Within DD-r2SCAN, a complex of an O-site vacancy and a N-on-O substitution in β-Ga2O3 (C2/m) (on the O site with 4 Ga neighbours at a mean 2.01 Å and the O site with 3 Ga neighbours at a mean 1.87 Å, net spin 1 μB at charge 0 and 0 μB at charge -1, in a metastable form at charge 0) (remark: one charge is never the lowest (negative U); the host also self-traps holes; such values missed their lab check) is found to have an Eem^vert (h⁺ capture, initial q = -1) of 1.76 eV and a vertical absorption energy for exciting a valence band electron to the defect at charge 0 of 4.58 eV.

The reaction Si-H + H2S → Si-SH + H2 of one molecule with one Si-H bond in a-Si:H with C_H = 10 at.% (simulation cell: H12Si108) (at one 1.49 Å bond picked as typical, with the attacked Si bonded to 1 H and 3 Si, and the leaving H to 1 Si) was studied in transition-state theory on r2SCAN+rVV10 (remark: not checked against measurements; a learned potential made the glass; other bonds change too; some cells of the glass have a lower form; may be several orders of magnitude too high; no tunnelling or back reaction), where its log10(r/s⁻¹) for the per-bond rate r at 25 °C and an equilibrium gas pressure of 1 bar equals -29.1.